Computed values

SCAN run on barium lanthanum tin oxide (BaLa2SnO6) [R-3] finished: hole effective mass (harmonic mean over directions) = 1.140 m0
GGA-PBEsol run on La6Bi3PSe2 [C2/m] finished: enthalpy of formation = -1.5 eV/atom
PET-OMat-S (machine-learned potential) run on PtCo2Ni2Al5 [R3m] finished: enthalpy of formation = -0.7 eV/atom
PET-OMAD-S (machine-learned potential) run on In3Ga4BP8 [P3m1] finished: VRH shear modulus G = 36.71 GPa, Young's modulus E in the Hill approximation = 94.87 GPa, elastic stiffness c11 = 119.5 GPa, elastic stiffness c12 = 55.75 GPa, elastic stiffness c13 = 41.09 GPa, elastic stiffness c33 = 175.0 GPa
vdW-DF2 run on MnZn2InN [P4/mmm] finished: density of states within about 0.2 eV of the Fermi energy = 0.426 states/eV per atom, spin polarization ratio near the Fermi energy = 7.12 %, largest on-site spin moment = 3.296 Bohr magnetons
GGA-PBEsol run on lithium sodium aluminum selenide (LiNaAl2Se4) [I-42m] finished: enthalpy of formation = -1.0 eV/atom
PET-MAD-S 1.6 (machine-learned potential) run on Ti2Pt3 intermetallic [Cmcm] finished: enthalpy of formation = -1.0 eV/atom
WC run on cesium silver cadmium telluride (CsAgCdTe2) [I-4m2] finished: energy at which optical absorption first reaches 10 per micrometre = 2.300 eV, reflectivity at 589 nm = 29.44 %, n at 589 nm = 3.335, extinction coefficient κ (λ = 589 nm) = 0.339, n at 193 nm = 1.092, extinction coefficient κ (λ = 193 nm) = 1.800
PET-OMat-S (machine-learned potential) run on strontium nickel silicide (Sr2Ni4Si3) [I-4m2] finished: atomic volume = 18 Å3/atom
HSE run on CsMoSO6 [P312] finished: net spin moment = 0.1 μB per atom
HSE run on In2GaAs3 [C2/m], on the lattice of In2GaSb3 finished: theoretical bandgap energy = 0.0 eV
HSE run on CaBi3Fe3TiO12 [R3], using the SrBi3Fe3TiO12 cell parameters finished: theoretical bandgap energy = 3.1 eV
r²SCAN run on Ge5STe4 [R-3m] finished: energy at which optical absorption first reaches 10 per micrometre = 0.682 eV, reflectivity at 589 nm = 76.64 %, n at 589 nm = 3.540, extinction coefficient κ (λ = 589 nm) = 6.325, n at 193 nm = 1.574, extinction coefficient κ (λ = 193 nm) = 1.228
GFN1-xTB (tight binding) run on Ga4AlBAs6 [P3m1] finished: bulk modulus K = 68 GPa
rVV10 run on C20H8I2Mn2O8S2 [P-1] (remark: doubtful) finished: CBM effective mass = 2.66 m0
r²SCAN run on Zr4Ir2Co intermetallic [R-3m], -2% equibiaxial strain in (0001) finished: density of states within about 0.2 eV of the Fermi energy = 0.526 states/eV per atom, spin polarization ratio near the Fermi energy = 28.03 %, largest on-site spin moment = 1.460 Bohr magnetons
r²SCAN run on lanthanum nickel cadmium oxide (La2NiCdO6) [R3], 43% unlike-species pairs, R3 ordering finished: hole effective mass (harmonic mean over directions) = 3.920 m0, relative energy vs. the R-3 ordering with 57% heteroatomic pairs = 84.38 meV per atom
HSE run on BaCuSO [Pmmm] finished: atomic volume = 20 Å3/atom
SCAN run on Cd2Hg2S3Te [Pmmm] finished: density of states within about 0.2 eV of the Fermi energy = 0.209 states/eV per atom
GGA-PBEsol run on CePd2In intermetallic [Fm-3m] (remark: without LO-TO splitting) finished: maximum zone-center phonon frequency (no LO-TO splitting) = 138 cm^-1
r²SCAN run on Ti3Pt4Bi4 intermetallic [I-42m], -2% equibiaxial strain in (100) finished: strain-induced change in total energy = 7.861 meV per atom, direction-averaged in-plane stress σip (positive for tension) = -2.704 GPa
HSE run on strontium copper manganese germanide (SrCuMnGe2) [I-4m2], [001] axis strained uniaxially by +2% finished: theoretical bandgap energy = 0.0 eV
HSE06+D3 run on ZrMo2O8 [P-3m1], +2% uniaxial strain along [1-100] finished: theoretical bandgap energy = 4.7 eV
GGA-PBEsol run on Sn3SiC [Cm] finished: enthalpy of formation = 0.5 eV/atom